orthorhombic Ba4CaCuSi8B4O28 [Fmm2]
functional: r²SCAN
volume per atom: 13.2 A^3/atom

rhombohedral Tb2SeS [R3m]
functional: r²SCAN
ΔHf: -2.19 eV/atom

HgCd4O5 [R-3m]
functional: G0W0 from r2SCAN (with r2SCAN's spin-orbit coupling added)
theoretical direct bandgap Eg,dir (G0W0 with SOC): 1.08 eV
theoretical minimum direct gap minus fundamental gap from G0W0 with spin-orbit coupling: 0.03 eV

orthorhombic Pd3Bi [Pmma], (100) surface
functional: r²SCAN
non-dissociative H2S adsorption energy with the r2SCAN functional: -0.52 eV

triclinic Sr3Ga8Sn(SeO3)16 [P1]
functional: HSE06
ΔHf: -1.31 eV/atom

orthorhombic strontium tetraborate (SrB4O7) [Pmn21]
functional: a calculation of effective masses (r2SCAN on HSE06's structure, without spin-orbit coupling)
splitting between the top two valence bands at the VBM: 0.10 eV

monoclinic GeSbSe [C2/m]
functional: r2SCAN+D4
theoretical E_gap: 0.28 eV

cubic HfCoPb [F-43m], NSP calculation
functional: r²SCAN
ΔHf: -0.04 eV/atom

MnTiO3 [R3c]
functional: r2SCAN+U
density ρ: 4.65 g/cm³
energy relative to competing phases: 37 meV atom⁻¹
lab value: density 4.68 g/cm³ (LiNbO3 structure (MnTiO3-II))

hexagonal CaCdPb [P-62m], (10-11) surface
functional: r²SCAN
surface energy per unit area: 0.69 J/m^2

orthorhombic Tb2Co2Al [Immm], (001) surface
functional: r²SCAN
remark: on (001)
dissociative adsorption barrier of gas-phase N2 (r2SCAN): 0.00 eV

monoclinic Tl2Se2S [P21/c]
functional: r2SCAN+rVV10
bulk modulus: 18 GPa

half-Heusler ScNiSb [F-43m]
functional: r²SCAN
remark: another defect is cheaper
formation energy E_f of the most favorable swap defect between two different elements: 6.48 eV

cubic Mn3ZnC [Pm-3m]
functional: r²SCAN
shear modulus: 92 GPa
elastic modulus: 221 GPa

orthorhombic Sc12Ni5Al [Immm], (111) surface, NSP calculation
functional: r²SCAN
surface energy per unit area: 1.47 J/m^2

triclinic hafnium titanate (HfTiO4) [P-1], copper interstitial defect
functional: r2SCAN, against HSE06's band edges
donor ionisation energy (EC − ED): 0.86 eV
depth ΔE of the deepest defect level from the closer of Ec and Ev: 2.37 eV